1. Zr₆RuN₄ (space group No. 63): DFT-r2SCAN average Bader volume of Zr 13.2 Å3, average Bader volume of Ru 26.2 Å3, average Bader volume of N 12.9 Å3
2. TaNb4Mn5 (space group P4/mmm): DFT-r2SCAN main component V_zz of the EFG tensor at Ta 0.47 ×10²¹ V/m², (V_xx − V_yy)/V_zz at the Ta site 0.00, magnitude of C_Q(Ta) 36.3 MHz, highest zero-field quadrupole resonance frequency of the Ta nuclei 7.79 MHz
3. ilmenite nickel titanate: r2SCAN+U electron band mass 5.80 m₀
4. Pd₂CuZn₉ (space group No. 2): DFT-r2SCAN elastic stiffness constant C45 3.2 GPa, elastic stiffness constant C46 5.2 GPa, elastic stiffness constant C56 2.3 GPa
5. Y₃GaAl₂ (space group No. 164): DFT-r2SCAN magnitude of C_Q(Al) 0.579 MHz, highest zero-field quadrupole resonance frequency of the Al nuclei 0.174 MHz
6. Cu₂Ag (space group No. 139): DFT-r2SCAN Cu 3d orbital occupancy per atom 9.8, centroid of the occupied Cu 3d PDOS (E_F = 0) -2.92 eV, Ag 4d orbital occupancy per atom 9.9, centroid of the occupied Ag 4d PDOS (E_F = 0) -4.92 eV
7. La₂GaBi (space group No. 63): r2SCAN+rVV10 mean interband ε″ (800–2500 nm) 15
8. Pa₂BrCl₈ (space group No. 12): r2SCAN+rVV10 μ_0M_s 0.031 T
9. Sr₃Pd₈Bi (space group No. 160): DFT-r2SCAN density of electronic states at ε_F 0.61 per eV per atom
10. Li₂SmHoTe₄ (space group No. 10): r2SCAN+rVV10 electron density-of-states effective mass 0.87 m₀, effective density of states in the conduction band at 300 K 2e+19 per cm³, splitting between the lowest and second-lowest conduction bands 0.02 eV, effective hole mass 0.55 m₀, hole density-of-states effective mass 1.4 m₀, valence band effective density of states N_v at 300 K 4e+19 per cm³
11. trititanium pentoxide (Ti₃O₅) (space group No. 12): r2SCAN+U average Bader volume of Ti 7.7 Å3, average Bader volume of O 13.4 Å3
12. Ni₂PdSe₄ (space group No. 2): DFT-r2SCAN absorptive part of the interband relative permittivity at 3 eV 7.5, absorptive part of the interband relative permittivity at 5 eV 4.7
13. KSrB₅O₉ (space group No. 14): DFT-r2SCAN enthalpy of formation -2.7 eV per atom
14. Cu₆GeMoS₈ (space group No. 186): DFT-r2SCAN ΔE(VB1–VB2) 0.00 eV
15. RbYTe₂ (space group No. 194): r2SCAN+rVV10 ΔE(VB1–VB2) 0.00 eV
16. Er₂Pd₂Pb (space group No. 127): DFT-r2SCAN elastic shear modulus 32.6 GPa, modulus of elasticity in tension 87.6 GPa, negative ratio of transverse to axial strain 0.35, ρ 11.6 g/cm^3, bulk modulus 94.4 GPa, universal anisotropy index (5G_V/G_R + K_V/K_R − 6) 0.06